Crystal	System	Theory	Remark	E(-1/+1) - E_VBM [eV]	E_CBM - E(-1/+1) [eV]	E(-2/-1) - E_VBM [eV]	E_CBM - E(-2/-1) [eV]	E(-3/-2) - E_VBM [eV]	E_CBM - E(-3/-2) [eV]
tetragonal perovskite barium metatitanate	Au dopant on a Ti site (Au(Ti))	DD-RSH-CAM	the perfect host is probably unstable at 0 K; spin-orbit coupling matters here, and is left out; less sure for a partly filled d or f shell	1.47	2.85	2.31	2.00	2.84	1.47